[DD-r2SCANH with spin-orbit coupling] BiCdO2Cl (space group P2_1/m, no. 11), after r2SCAN+rVV10 structural relaxation: theoretical least direct gap = 5.03 eV